Computed values

At the optB88-vdW level, In4Rh5Mn(110) in P4/mmm, tetragonal (8.9 Å film) shows a theoretical electronic band gap of 0.00 eV. At the HSE06 level, a (100)-cut slab of Zn4AgNi (about 13 Å thick ({001} on the underlying tetragonal axes)) shows a theoretical electronic band gap of 0.00 eV. At the HISS level, Pd2Ta in Immm, orthorhombic shows a mean density of states in a window of roughly ±0.2 eV centred on EF of 0.459 states/eV per atom and a ⟨vF⟩ of 6.340 10⁵ m/s. According to PBEsol, Al2AuBaGe in I4mm, tetragonal has a lowest optical phonon frequency at Γ (imaginary shown as negative) of 83.17 cm⁻¹. At the r2SCAN level, CdSiN2(010) in Pna2_1, orthorhombic (6.7 Å film) shows a theoretical electronic band gap of 1.77 eV. At the PBEsol+DMFT level, Rh replacing Fe in FeGe2 in I4/mcm, tetragonal (1 in 8) shows a largest long-lived d-shell local moment in the paramagnetic state of 1.127 μ_B and a largest instantaneous d-shell magnetic moment of 1.951 μ_B. At the PBEsol level, Al2In2AsSb3(11-20) in P3m1, trigonal (4.4 Å film) shows an ionization energy of 5.30 eV. At the r2SCAN level, Mg3Ca4 in R-3, rhombohedral shows a ΔHf of -0.05 eV/atom. At the r2SCAN level, GaInPSb(11-20) in P3m1, trigonal (6.3 Å film) shows an E_vac − E_CBM of 4.60 eV. According to rSCAN, a neutral Ru interstitial in RuCaB in P4/nmm, tetragonal (24-atom cell) has a mean density of states in a window of roughly ±0.4 eV centred on EF of 0.565 states/eV per atom. At the r2SCAN level, SnPb5S3Se3 in Cm shows an atomic volume of 27.8 Å3/atom. At the HISS+SOC level, Ni2IrLa(11-20) in R3m, rhombohedral (4.2 Å film) shows a mean density of states in a window of roughly ±0.2 eV centred on EF of 0.337 states/eV per atom. At the r2SCAN level, Hg4SSe2Te in P1 shows a cell parameter a of 4.396 angstrom, a unit cell dimension b of 7.599 angstrom and a lattice constant c of 7.624 angstrom. At the HSE06 level, a (100)-cut slab of FeCuCa2O3S (about 8 Å thick, with Co for the outermost Fe) shows a total magnetic moment per atom of 0.52 μB/atom. At the r2SCAN level, As replacing Si (next to 2 Ge and 2 Sn) in Sn3Ge3Si2 in Pmm2, orthorhombic (1 in 8) shows a cell parameter a of 4.235 angstrom, a unit cell dimension b of 4.233 angstrom, a lattice constant c of 11.94 angstrom, an average bond length at the dopant site (4 nearest neighbors) of 2.639 angstrom and a volume change per atom of 1.127 %. According to PBEsol, InCdPSe in R3m, rhombohedral has a stiffness matrix element C44 of 19.68 GPa, a Poisson's ratio νH in the Hill approximation of 0.326, an aggregate compressional wave velocity VP of 4.146 km s⁻¹, a polycrystalline shear wave velocity of 2.106 km s⁻¹ and a Debye temperature derived from elastic moduli of 235.1 K. According to HISS, Ni replacing In in A15 InNb3 (1 in 8) has a mean density of states in a window of roughly ±0.4 eV centred on EF of 0.892 states/eV per atom. According to PBEsol, Ru5Y6Mg in Immm, orthorhombic has a mean density of states in a window of roughly ±0.4 eV centred on EF of 0.640 states/eV per atom, a Voigt–Reuss–Hill shear modulus of 43.93 GPa, a polycrystalline Young's modulus (Hill) of 115.9 GPa, a Poisson's ratio νH in the Hill approximation of 0.319, an aggregate compressional wave velocity VP of 4.713 km s⁻¹ and a polycrystalline shear wave velocity of 2.429 km s⁻¹. According to PBEsol, Ge replacing Pt in L12 Pt3Fe in Pm-3m, cubic (1 in 24) (remark: not the ground state) has a cell parameter a of 3.857 angstrom, an average bond length at the dopant site (12 nearest neighbors) of 2.720 angstrom and a volume change per atom of -0.079 %. According to HSE06, a neutral Nb-site vacancy in AlAuNb in P-6m2, hexagonal (36-atom cell) has a mean density of states in a window of roughly ±0.4 eV centred on EF of 0.388 states/eV per atom. According to r2SCAN, alpha-UNa2O4(100) (14.2 Å film) has a surface formation energy of 0.59 J/m². At the HSE06 level, YFrO2(11-20) in P6_3/mmc, hexagonal (5.3 Å film) shows a theoretical electronic band gap of 2.33 eV. At the HSE06 level, the (110) surface of Ba2AuSb in Fm-3m (8.6 Å film) shows a surface formation energy of 0.47 J/m². At the r2SCAN+D3(BJ) level, P replacing S (site 2 of 4) in Hf2S2SeTe in P1, triclinic (1 in 8) shows a mean density of states in a window of roughly ±0.4 eV centred on EF of 0.206 states/eV per atom. At the optB88-vdW level, Ga5N3Se2S in Pmm2, orthorhombic (remark: doubtful: it includes the strain energy of another functional's geometry) shows a Ga5N3Se3–Ga5N3S3 mixing energy (Pmm2 endmembers as reference) of 16.05 meV/atom. At the HSE06 level, BiInTi4N2(11-20) in P-6m2, hexagonal (8.0 Å film) shows a theoretical electronic band gap of 0.00 eV. At the r2SCAN level, Mo2TaC(11-20) in P6_3/mmc, hexagonal (6.0 Å film) (remark: doubtful: the cells may differ in a second way, such as a distortion that only some of them made, so their differences needn't come from the stated change) shows a workfunction of 3.72 eV. At the PBEsol level, F replacing O in TiCdNa2O4 in I-4, tetragonal (1 in 16) shows a theoretical largest spacing between adjacent energy levels near the Fermi level of 2.524 eV and a theoretical gap between the highest occupied and lowest unoccupied levels of 0.000 eV. According to r2SCAN, Sb replacing Se (3-fold site) in a sheet of ZrSe3 (8.33% Sb) has a thickness between the outermost atoms of 6.756 angstrom, a mean distance between the dopant and the closest atom of 2.555 angstrom and a change in the in-plane area per atom of -1.223 %. At the HSE06 level, Zr4N3O in Cmmm, orthorhombic shows a polycrystalline shear wave velocity of 4.303 km s⁻¹ and a Debye temperature derived from elastic moduli of 623.7 K. At the PBEsol level, AlCoMn2(110) in P4mm, tetragonal (4.0 Å film) (remark: doubtful: a reported test of magnetic order or of stability may not show what is said of it) shows a total magnetic moment per atom of 0.10 μB/atom. According to r2SCAN, Sn replacing Mg (11-fold site) in CuAg2Mg4 in R-3m, rhombohedral (1 in 16) has a cell parameter a of 4.584 angstrom, a lattice constant c of 21.99 angstrom, an average bond length at the dopant site (11 nearest neighbors) of 3.034 angstrom and a volume change per atom of 0.292 %.